DFT results

GGA-PBEsol run on SnS2, sheet, +1.2% biaxial strain in its plane finished: electron affinity = 5.27 eV
HSE run on Ba3IrO6 (No. 12), -2.4% isotropic strain within the (010) plane (remark: doubtful: two programs disagree under PBEsol) finished: largest local spin magnetic moment μ_spin = 1.714 μB, E_strained − E_unstrained = 10.58 meV/atom
HSE run on TiSn4S10 (No. 164) (remark: doubtful: it includes the strain energy of another functional's geometry) finished: E_f = -0.58 eV/atom
PET-MAD-S 1.6 (machine-learned potential) run on BaAg2Pd (No. 63), -0.8% isotropic strain within the (100) plane finished: E_strained − E_unstrained = 0.512 meV/atom, average in-plane stress (tensile positive) = -0.407 GPa